Simulation summary

- Li2TaVO6 (R3), on the lattice of Li2TaNbO6: HSE06+D3(BJ) calculated band gap 3.86 eV
- MnFePt6 (P4/mmm), +0.5% biaxial strain in the (100) plane: DFT (PBEsol) net spin moment 1.08 μB per atom